Computed values

At the PBEsol ΔSCF on r2SCAN+rVV10 geometries level, a surface Ga atom (bonded to 3 N, and to I of the adsorbate; level with the adsorbate-free surface's top heavy atom) beside reacted SiH2I2 (split into H2ISi (on Ga and N) and I (on Ga)) on clean (10-10) surface of GaN (coverage 1.01 per nm²) (remark: its lab check passed, but had no case like this; other products may be lower) shows a Ga 2p3/2 CLS relative to the substrate component of 0.85 eV.
According to HSE06 ΔSCF on r2SCAN+rVV10 geometries, a surface Ga atom (bonded to 3 O, and to S of the adsorbate; level with the adsorbate-free surface's top heavy atom; one of 2 alike) beside reacted H2S (split into SH (on Ga) and H (on O)) on bare β-Ga2O3(010) (coverage 0.73 per nm²) (remark: its lab check passed, but had no case like this; the surface is metastable, as it has a lower form; other products may be lower) has a Ga 2p3/2 CLS relative to the substrate component of -0.09 eV.